First-principles data

DFT-r2SCAN predicts that an O atom (bonded to 3 Ga at 1.89 to 1.94 Å) in amorphous InGaZnO4 generated with a cooling rate of 270 K/ps (quenched structure 1, no defects) (remark: such values missed their lab check; a learned potential made the glass) has a ¹⁷O NMR quadrupolar coupling parameter C_Q of 4.86 MHz and a quadrupolar asymmetry parameter ηQ of 0.49.